[r²SCAN+rVV10] Cs3Au3Bi2 [R-3m, rhombohedral]: occupation n_5p per Cs atom = 6.0, mean energy of the filled cesium 5p states measured from the valence band edge = -9.40 eV, occupation n_5d per Au atom = 9.8, mean energy of the filled gold 5d states measured from the valence band edge = -3.34 eV, occupation n_6s per Bi atom = 1.8, mean energy of the filled bismuth 6s states measured from the valence band edge = -10.39 eV
[r²SCAN+rVV10] K2HgSnS4 [C2, monoclinic]: occupation n_3p per K atom = 6.0, mean energy of the filled potassium 3p states measured from the valence band edge = -13.08 eV, occupation n_5d per Hg atom = 9.9, mean energy of the filled mercury 5d states measured from the valence band edge = -6.34 eV, occupation n_5s per Sn atom = 1.2, mean energy of the filled tin 5s states measured from the valence band edge = -8.05 eV
[r2SCAN meta-GGA] BaPaNbO6 [P-31c, trigonal]: occupation n_5p per Ba atom = 5.9, mean energy of the filled barium 5p states measured from the valence band edge = -10.23 eV, occupation n_6d per Pa atom = 1.6, mean energy of the filled protactinium 6d states measured from the valence band edge = -2.93 eV, occupation n_5f per Pa atom = 1.5, mean energy of the filled protactinium 5f states measured from the valence band edge = -1.44 eV
[r2SCAN meta-GGA] CaYPd2Al4 [Amm2, orthorhombic]: occupation n_4d per Y atom = 2.1, occupied Y 4d band centre relative to EF = -2.29 eV, occupation n_4d per Pd atom = 9.3, occupied Pd 4d band centre relative to EF = -3.98 eV, occupation n_3p per Al atom = 2.3, occupied Al 3p band centre relative to EF = -2.72 eV
[r2SCAN meta-GGA] Ba2PdAu3Sn4 [P-4m2, tetragonal]: occupation n_5s per Sn atom = 1.6, occupied Sn 5s band centre relative to EF = -7.30 eV, occupation n_5p per Sn atom = 3.1, occupied Sn 5p band centre relative to EF = -2.80 eV
[r2SCAN meta-GGA] Ba3Tb2IrO9 [P-3m1, trigonal]: occupation n_2p per O atom = 5.0, mean energy of the filled oxygen 2p states measured from the valence band edge = -2.00 eV
[r2SCAN meta-GGA] ScRu2Ga [P4/mmm, tetragonal]: occupation n_4p per Ga atom = 2.2, occupied Ga 4p band centre relative to EF = -3.03 eV
[r²SCAN+rVV10] In4Se [I4/m, tetragonal]: occupation n_5s per In atom = 1.4, occupied In 5s band centre relative to EF = -4.49 eV, occupation n_5p per In atom = 1.5, occupation n_4p per Se atom = 4.4, occupied Se 4p band centre relative to EF = -3.43 eV
[r²SCAN+rVV10] C11H10N2O [Cc, monoclinic]: occupation n_2p per C atom = 2.8, mean energy of the filled carbon 2p states measured from the valence band edge = -4.72 eV, occupation n_1s per H atom = 0.7, mean energy of the filled hydrogen 1s states measured from the valence band edge = -5.69 eV, occupation n_2p per O atom = 4.7, mean energy of the filled oxygen 2p states measured from the valence band edge = -2.79 eV
[r2SCAN meta-GGA] Ba3Ga4Ge2 [C2/m, monoclinic]: occupation n_4s per Ge atom = 1.4, occupied Ge 4s band centre relative to EF = -8.66 eV, occupation n_4p per Ge atom = 3.3, occupied Ge 4p band centre relative to EF = -2.52 eV
[r2SCAN meta-GGA] La3Cr2N6 [I4/mmm, tetragonal]: occupation n_5d per La atom = 1.4, occupied La 5d band centre relative to EF = -3.22 eV, occupation n_4f per La atom = 0.2, occupied La 4f band centre relative to EF = -2.13 eV, occupation n_3d per Cr atom = 4.2, occupied Cr 3d band centre relative to EF = -3.42 eV
[r2SCAN meta-GGA] Th2RuB10 [Pbam]: occupation n_6d per Th atom = 2.2, occupied Th 6d band centre relative to EF = -4.30 eV, occupation n_5f per Th atom = 0.7, occupied Th 5f band centre relative to EF = -2.45 eV, occupation n_4d per Ru atom = 7.0, occupied Ru 4d band centre relative to EF = -3.16 eV
[r2SCAN meta-GGA] Sc3In [Pm-3m, cubic]: occupation n_3d per Sc atom = 1.8, occupied Sc 3d band centre relative to EF = -1.05 eV, occupation n_5s per In atom = 1.3, occupied In 5s band centre relative to EF = -5.89 eV, occupation n_5p per In atom = 2.9, occupied In 5p band centre relative to EF = -1.91 eV
[r2SCAN meta-GGA] HT-TiPtGe [Pnma]: occupation n_4p per Ge atom = 3.2, occupied Ge 4p band centre relative to EF = -4.18 eV
[r2SCAN meta-GGA] HfNb6Sn6 [P6/mmm]: occupation n_5d per Hf atom = 3.0, occupied Hf 5d band centre relative to EF = -2.06 eV, occupation n_4d per Nb atom = 4.3, occupied Nb 4d band centre relative to EF = -2.36 eV, occupation n_5s per Sn atom = 1.3, occupied Sn 5s band centre relative to EF = -7.97 eV
[r²SCAN+rVV10] NaLiCa2Cl6 [R3, rhombohedral]: occupation n_3p per Cl atom = 5.8, mean energy of the filled chlorine 3p states measured from the valence band edge = -1.00 eV
[r2SCAN meta-GGA] Ag3Au4Ge [I4/mmm, tetragonal]: occupation n_4d per Ag atom = 9.9, occupied Ag 4d band centre relative to EF = -4.72 eV, occupation n_5d per Au atom = 9.7, occupied Au 5d band centre relative to EF = -4.48 eV, occupation n_4s per Ge atom = 1.8, occupied Ge 4s band centre relative to EF = -8.20 eV
[r2SCAN meta-GGA] Sr6MgAg2 [Immm, orthorhombic]: occupation n_4d per Ag atom = 9.9, occupied Ag 4d band centre relative to EF = -4.99 eV
[r²SCAN+U] PaPu2F12 [C2/m]: occupation n_6d per Pa atom = 1.3, occupied Pa 6d band centre relative to EF = -6.76 eV, occupation n_5f per Pa atom = 1.2, occupied Pa 5f band centre relative to EF = -5.73 eV, occupation n_6d per Pu atom = 1.0, occupied Pu 6d band centre relative to EF = -5.95 eV
[r2SCAN meta-GGA] Ti4AlC2Bi [P-6m2]: occupation n_6s per Bi atom = 1.7, occupied Bi 6s band centre relative to EF = -12.12 eV, occupation n_6p per Bi atom = 3.5
[r2SCAN meta-GGA] La3AuO6 [P2/m, monoclinic]: occupation n_5d per La atom = 1.2, mean energy of the filled lanthanum 5d states measured from the valence band edge = -2.27 eV, occupation n_4f per La atom = 0.2, mean energy of the filled lanthanum 4f states measured from the valence band edge = -1.34 eV, occupation n_5d per Au atom = 8.7, mean energy of the filled gold 5d states measured from the valence band edge = -3.95 eV
[r²SCAN+rVV10] TaVSe3 [C2/m, monoclinic]: occupation n_5d per Ta atom = 4.0, occupied Ta 5d band centre relative to EF = -2.94 eV, occupation n_3d per V atom = 3.9, occupied V 3d band centre relative to EF = -2.19 eV, occupation n_4p per Se atom = 4.4, occupied Se 4p band centre relative to EF = -3.70 eV
[r2SCAN meta-GGA] Zn5Ga6Al [C2/m, monoclinic]: occupation n_3p per Al atom = 2.2, occupied Al 3p band centre relative to EF = -4.75 eV
[r2SCAN meta-GGA] BaMgTl [P4/nmm, tetragonal]: occupation n_5p per Ba atom = 6.0, occupied Ba 5p band centre relative to EF = -14.16 eV, occupation n_6s per Tl atom = 1.7, occupied Tl 6s band centre relative to EF = -6.55 eV, occupation n_6p per Tl atom = 3.5, occupied Tl 6p band centre relative to EF = -1.19 eV
[r²SCAN+U] Ag2Mn3Cl8 [R-3m]: occupation n_4d per Ag atom = 9.9, mean energy of the filled silver 4d states measured from the valence band edge = -1.52 eV, occupation n_3d per Mn atom = 5.2, mean energy of the filled manganese 3d states measured from the valence band edge = -3.08 eV, occupation n_3p per Cl atom = 5.6, mean energy of the filled chlorine 3p states measured from the valence band edge = -2.80 eV
[r2SCAN meta-GGA] TlGdW2O8 [C2/c]: occupation n_4f per Gd atom = 7.1, mean energy of the filled gadolinium 4f states measured from the valence band edge = -2.35 eV, occupation n_5d per W atom = 3.1, mean energy of the filled tungsten 5d states measured from the valence band edge = -4.12 eV, occupation n_2p per O atom = 4.8, mean energy of the filled oxygen 2p states measured from the valence band edge = -2.40 eV
[r2SCAN meta-GGA] Ag3AuIn [Pnma, orthorhombic]: occupation n_5p per In atom = 2.5, occupied In 5p band centre relative to EF = -3.66 eV
[r2SCAN meta-GGA] BaAu2ZnSn [I-4m2, tetragonal]: occupation n_5p per Ba atom = 6.0, occupied Ba 5p band centre relative to EF = -13.73 eV, occupation n_5d per Au atom = 9.7, occupied Au 5d band centre relative to EF = -4.77 eV, occupation n_3d per Zn atom = 10, occupied Zn 3d band centre relative to EF = -7.53 eV
[r²SCAN+rVV10] Cs2PtTeSe [Imm2, orthorhombic]: occupation n_5p per Cs atom = 6.0, mean energy of the filled cesium 5p states measured from the valence band edge = -9.22 eV, occupation n_5d per Pt atom = 9.0, mean energy of the filled platinum 5d states measured from the valence band edge = -2.57 eV, occupation n_5s per Te atom = 1.8, mean energy of the filled tellurium 5s states measured from the valence band edge = -11.15 eV
[r2SCAN meta-GGA] Cu2Au3Al [Cmmm, orthorhombic]: occupation n_3d per Cu atom = 9.8, occupied Cu 3d band centre relative to EF = -2.61 eV, occupation n_5d per Au atom = 9.7, occupied Au 5d band centre relative to EF = -5.27 eV, occupation n_3p per Al atom = 2.6, occupied Al 3p band centre relative to EF = -4.74 eV
[r2SCAN meta-GGA] Ba4GaO [Pmn21]: occupation n_5p per Ba atom = 5.9, occupied Ba 5p band centre relative to EF = -14.23 eV, occupation n_4s per Ga atom = 1.7, occupied Ga 4s band centre relative to EF = -5.30 eV, occupation n_4p per Ga atom = 3.3, occupied Ga 4p band centre relative to EF = -0.58 eV
[r2SCAN meta-GGA] Y2Rh3IrP4 [P-4m2]: occupation n_3p per P atom = 3.5, occupied P 3p band centre relative to EF = -5.13 eV